Calculated properties

Q: What does r2SCAN give for KNa₂PO₄ (space group I4̄2m)?
A: The calculated band gap is 5.07 eV.

Task: estimate the a calculation of effective masses (r2SCAN on HSE06's structure, without spin-orbit coupling) result for ZnGa2GeN4 (space group I-42m).
Answer: r²SCAN mean hole effective mass m_h* 0.96 m_0, m*_DOS,e 0.18 m_0, effective electron mass m_n* in the direction of lowest mass 0.18 m_0, electron effective mass in the heaviest direction 0.19 m_0, vertical energy gap from the conduction band edge to the next band up 1.62 eV and hole density-of-states effective mass 1.27 m_0

Task: estimate the PBE result for Ca₂MgTl₃ (space group P4/mmm).
Answer: net magnetic moment μ 0.00 μ_B/atom

Q: What does r2SCAN+D4 give for HgSCN (space group C2/m)?
A: The atomic volume is 21.3 A^3/atom.

Q: What does r2SCAN give for Ti₆IrSb (space group Pm3̄)?
A: The electron-phonon resistivity at 300 K is 161.3 micro-ohm cm.

Task: estimate the r2SCAN result for Cu₂In (space group Fd3̄m).
Answer: ΔE_f -0.04 eV/atom
As measured, Cu2In (η, P63/mmc) has a formation enthalpy of -24 kJ/mol.

Task: estimate the r2SCAN result for Nb₄MoTe₄ (space group I4/m).
Answer: ΔE_f -0.45 eV/atom

Q: What does r2SCAN+rVV10 give for InGaS3 (space group Cmc21)?
A: The calculated Kane energy at the minimum direct band gap is 2.83 eV.

Task: estimate the r2SCAN result for ScCoP (space group Pnma).
Answer: calculated band gap 0.00 eV

Task: estimate the r2SCAN result for KIr₂P₂ (space group I4/mmm).
Answer: electron-phonon resistivity at 300 K 22.2 micro-ohm cm

Q: What does PBEsol give for MgRh4Ir4 (space group I4/mmm)?
A: The atomic volume is 14.0 A^3/atom.

Q: What does r2SCAN+U+rVV10 give for MnBr₃ (manganese tribromide) (space group R3̄c)?
A: The calculated band gap is 0.00 eV.